Simulation summary

Within rev-vdW-DF2 on r2SCAN+rVV10 geometries, single Pd atom on suspended 1H-MoS2 monolayer with a 21.8° 5-7 tilt grain boundary having S-S bonds (remark: not checked against measurements; assumes that the spin changes freely; leaving the opening costs more) is found to have a penetration barrier through the sheet from the most stable site of 1.10 eV. Within r²SCAN, an O atom (bonded to 2 Ga and 2 Zn; 3.51 Å from the defect) at an O vacancy (charge +2; the missing O was bonded to 2 Ga and 1 Zn; nearest metals Ga at 2.1 Å, Ga at 2.7 Å, Zn at 2.7 Å, Ga at 3.4 Å and Zn at 3.9 Å) in InGaZnO4 (amorphous, quench rate = 270 K/ps) (remark: such values missed their lab check; a learned potential made the glass) is found to have a ¹⁷O C_Q of 1.81 MHz and an EFG asymmetry parameter η of 0.83. the reaction AlH(Me-amd)* → Al(Me-amd)* + H* on Al/Ni-terminated NiAl(110) (Me-amd: N,N'-dimethylacetamidinate) was studied in optB88-vdW//rev-vdW-DF2 (remark: this method puts whole depositions too far uphill), where its ΔE of reaction with adsorbates at infinite separation equals -0.04 eV. Within ωB97X-D3(BJ), gaseous ZrOCl⁺ (singlet, cation of: chlorooxozirconium) is found to have a zero-point energy of 0.109 eV. A Ga atom (bonded to 4 O at 1.81 to 1.91 Å) in amorphous multicomponent oxide with In, Ga and Zn cations in a mole ratio of 4:1:1 (quenched sample no. 2, free of defects) was studied in HSE06 on r2SCAN geometries (remark: such values missed their lab check; a learned potential made the glass), where its ⁷¹Ga QCC (C_Q) equals 18.0 MHz. Within PBEsol on rescaled r2SCAN geometries, a free-standing (111) slab, 3.1 nm thick, of cubic copper [#225] (thickness: 15 atomic layers, adsorbate: H (ordered, top side only), coverage: 9 atoms/nm²) (remark: this method missed its lab check on elements' work functions) is found to have a work function Φ averaged over both faces of 4.92 eV. Within rev-vdW-DF2, CF3CHO adsorbed on the Ru(0001) surface (remark: this method missed its lab check on binding energies) is found to have a harmonic Gibbs free energy of adsorption at 10 Pa and 200 °C of -0.18 eV, a harmonic Gibbs free energy of adsorption at 10 Pa and 300 °C of 0.10 eV and a harmonic Gibbs free energy of adsorption at 10 Pa and 400 °C of 0.38 eV. Within HSE06 + Boltzmann transport with a constant mean free path, CuZr2S4 [Fd-3m] (r2SCAN structure) (remark: the same calculation in r2SCAN missed its lab check) is found to have an apparent Hall density at T = 295 K based on the magnitude of the average R_H of 0.758 ×10²² cm⁻³ and a μ_H(295 K) per nm of mean free path of 3.68 cm² V⁻¹ s⁻¹.